First-principles data

## Pd₂Pt₇ (P3̄1m, #162), (0001) face, 13.5-Å-thick slab
hybrid DFT (HSE06) results
remark: doubtful: it includes the strain energy of another functional's geometry
surface energy γ: 1.54 J/m²

## SiTe₄Tl₂Zn (I4̄2m, #121), (100) face, 12.5-Å-thick slab
DFT (PBEsol) results
surface energy γ: 0.20 J/m²

## Mg7Pd2Ag (P3m1), (11-20) surface, 4.6 Å film
DFT (PBEsol) results
surface energy γ: 0.81 J/m²

## Sb₆Ti₆Zr (P6/mmm, #191), (101̄1) face, 8.6-Å-thick slab
hybrid DFT (HSE06) results
remark: doubtful: it includes the strain energy of another functional's geometry
surface energy γ: 1.26 J/m²

## GdB2 (P6/mmm), (11-20) surface, 8.2 Å film
PET-OMat-S (machine-learned potential) results
surface energy γ: 1.49 J/m²

## CaAuBiSe3 (P21/m), (010) surface, 8.1 Å film
DFT (PBEsol) results
surface energy γ: 0.50 J/m²

## Al₄Cu₃Mn (P4/mmm, #123), (110) face, 4.1-Å-thick slab
DFT (r2SCAN) results
surface energy γ: 1.26 J/m²

## Cs₂SnTe₄Zn₂ (C2/m, #12), (010) face, 6.7-Å-thick slab
r2SCAN+SOC results
remark: doubtful: it includes the strain energy of another functional's geometry
surface energy γ: 0.28 J/m²